r²SCAN+rVV10 run on α-cristobalite SiO2(101) with 4.9 single silanols per nm², band of the O-H stretch of OH bonded to Si (one mode per cell) at the reacting site before the step Hf-O-H* + HfCl4 → Hf-O-HfCl3* + HCl (earlier: HfCl4 binds at O-H and loses Cl as HCl, then H2O replaces the grafted group's Cl with OH, releasing HCl (three times)), 1.6 nm² cell finished: mean length of the stretching bonds = 0.963 Å, Cartesian force constant between the bond's two atoms (along the bond) = 49.3 eV/Å²